Calculated properties

Within PET-OMat-S (machine-learned potential), Sn_Al (next to 3 As and 1 Sb) in Al2AsSb in R3m, No. 160 (1 in 16) is found to have a substitution energy E_sub of 0.94 eV.
Ga substituting for Si (next to 2 Ni, 1 Pd and 4 Pt) in Pt3Pd2Ni3Si4 in Pm (1 in 8) was studied in GGA-PBE, where its substitution energy E_sub equals 0.43 eV.
Hg_Al in cubic aluminum phosphide (1 in 27) was studied in SevenNet-0 (machine-learned potential), where its substitution energy E_sub equals 1.84 eV.
Sn substituting for Sb (4-fold site) in B2AlAsSb2 in P3m1 (1 in 8) was studied in PBE+D3 (remark: doubtful: it includes the strain energy of another functional's geometry), where its substitution energy E_sub equals 0.48 eV.
Within DFT-LDA, Te_Bi (next to 2 Li and 9 Na) in Bi2Li3Na3 in P-6m2, No. 187 (1 in 6) (remark: doubtful: it includes the strain energy of another functional's geometry) is found to have a substitution energy E_sub of -0.62 eV.
As_Te (site 2 of 6) in InSb3Te6 in R3m, No. 160 (1 in 24) was studied in r²SCAN+D3(BJ), where its substitution energy E_sub equals 0.57 eV.
Cd substituting for Ag in KAg2SbS4 in I-42m (1 in 8) was studied in MACE-MPA-0 (machine-learned potential), where its substitution energy E_sub equals -0.62 eV.
Ge_Pt in PtLiF6 in R-3, No. 148 (1 in 4) was studied in GGA-PBE, where its substitution energy E_sub equals -4.17 eV.